{"compound": "Fe3PtNi2", "space_group": "Cmmm, orthorhombic", "system": "+2.4% shear strain between [001] and [100]", "method": "AM05", "net spin moment [μB per atom]": 1.61}
{"compound": "La2BiAsO4Te2", "space_group": "Amm2, orthorhombic", "method": "DFT-HSE06", "computed bandgap energy [eV]": 0.77}
{"compound": "Sr2CdSeO6", "space_group": "Fm-3m, cubic", "method": "DFT-HSE06", "E_form [eV per atom]": -1.76}
{"compound": "UZn2P2O10", "space_group": "C2/m, monoclinic", "method": "PET-OMat-S (machine-learned potential)", "wavenumber of the lowest-lying optical phonon at the Brillouin zone centre (negative if imaginary) [cm-1]": 41.79}